DFT results

[r²SCAN] rearranged form of amorphous HfO2 with F, then modified (O replaced by 2 F: 1.7 per nm²), recoil ejection of HfF from the surface, kick along the outward normal to the group HfF as a whole, which has 1 Hf-O and 6 Hf-F bonds to the surface and whose Hf lies 1.76 Å below the highest atom, 1.19 nm² cell at 0 K (remark: not checked against measurements; a learned potential made the glass): unrelaxed removal energy of neutral HfF (all atoms fixed) = 21.89 eV
[HSE06 on r²SCAN geometries] Si(100)-(2×1), with one H on each dimer atom, then modified (added HCl: 5.1 per nm²), recoil ejection of Cl from the surface, kick along the outward normal to the Cl atom, which has 1 Cl-Si bond to the surface and is outermost, 1.18 nm² cell at 0 K (remark: the same calculation in r2SCAN missed its lab check on differences between elements' cohesive energies): unrelaxed removal energy of neutral Cl (all atoms fixed) = 4.44 eV
[HSE06 on r²SCAN geometries] rearranged form of amorphous Al2O3 with F, then modified (O replaced by 2 F: 1.8 per nm²), recoil ejection of AlF from the surface, kick along the outward normal to the group AlF as a whole, which has 1 Al-O and 3 Al-F bonds to the surface and whose Al lies 1.46 Å below the highest atom, 1.11 nm² cell at 0 K (remark: not checked against measurements; a learned potential made the glass): unrelaxed removal energy of neutral AlF (all atoms fixed) = 12.75 eV
[HSE06 on r²SCAN geometries] Ge(111) with a monolayer of H in on-top sites (one per top-layer Ge), recoil ejection of H from the surface, kick along the outward normal to the H atom, which has 1 H-Ge bond to the surface and is outermost, 1.25 nm² cell at 0 K (remark: the same calculation in r2SCAN missed its lab check on differences between elements' cohesive energies): unrelaxed removal energy of neutral H (all atoms fixed) = 3.15 eV